Computed values

DD-PBE0 on HSE06 geometries run on polar orthorhombic HfO2 (Pca21, no. 29), nearest-neighbor Mg(Hf)–Si(Hf) pair, charge -1, spin 1/2, about C1 symmetry, nucleus: Hf with 7 O at 2.03 to 2.44 Å, 2.44 Å from the atom with the most spin (remark: this charge is never the stable one; the electron may be partly the host's own; the isotropic part lacks core polarization) finished: ¹⁷⁷Hf Fermi contact hyperfine interaction = -4.94 MHz, dipolar ¹⁷⁷Hf hyperfine coupling constant T (A∥ = a_iso + 2T) = -0.13 MHz